Simulation summary

r²SCAN gives BaAg2GaO4 (I222, no. 23) a formation energy from the elements of -1.47 eV per atom. r2SCAN+rVV10 gives Ba2Ag2Br (R-3m) a formation energy from the elements of -0.93 eV per atom. r²SCAN predicts that LaMg2InSi (I4mm, no. 107) has a formation energy from the elements of -0.45 eV per atom. r²SCAN gives YScTeS (R3m, no. 160) a formation energy from the elements of -1.79 eV per atom. r²SCAN predicts that PdAuAl (Cmcm, no. 63) has a formation energy from the elements of -0.58 eV per atom. r²SCAN gives Ba5Ag6 (Cmmm, no. 65) a formation energy from the elements of -0.26 eV per atom. r²SCAN predicts that La2Rh4Sn3Bi (P-4m2, no. 115) has a formation energy from the elements of -0.75 eV per atom. r²SCAN gives Ni9Zn2Ge (P4/mmm, no. 123) a formation energy from the elements of -0.15 eV per atom. r²SCAN gives TlCuSb2S4 (Cmcm, no. 63) a formation energy from the elements of -0.30 eV per atom. r²SCAN predicts that Y6BSe5 (C2/m, no. 12) has a formation energy from the elements of -1.85 eV per atom. r²SCAN predicts that LaNi4Ga8 (I4/mmm) has a formation energy from the elements of -0.42 eV per atom. r2SCAN+U predicts that CsRb2PuCl5 (Immm, no. 71) has a formation energy from the elements of -2.22 eV per atom. r²SCAN predicts that ScTiCo (P-62m, no. 189) has a formation energy from the elements of -0.17 eV per atom. r²SCAN predicts that FrV2S4 (Pnnm, no. 58) has a formation energy from the elements of -1.17 eV per atom. r2SCAN+U+rVV10 predicts that CoZrBr6 (C2/c) has a formation energy from the elements of -1.24 eV per atom. r²SCAN gives Ba5Pd3 (C2/m) a formation energy from the elements of -0.44 eV per atom.